Calculated properties

- freestanding anatase (I41/amd) TiO$_{2}$ (001) slab with 6 cation layers, 2×2 cell, with 3 HF taken up on each face per 57 Å² cell: r2SCAN+rVV10 (remark: not checked against measurements) in-plane surface stress τ in the direction of the 7.55 Å cell vector (positive in tension) 0.11 N/m, surface stress σ$_{s}$ perpendicular to the 7.55 Å cell vector (negative if compressive) 1.51 N/m, magnitude of the surface shear stress along the 7.55 Å cell edge 0.00 N/m